Calculated properties

| Formula | Space group | System | Functional | E(ε) − E(0) [meV/atom] | Mean in-plane stress σ∥ (positive = tensile) [GPa] |
|---|---|---|---|---|---|
| ZnSe | P42/mnm | +1.5% biaxial strain in the (100) plane, other dimensions held | Stillinger-Weber (force field) | 6.003 | 2.480 |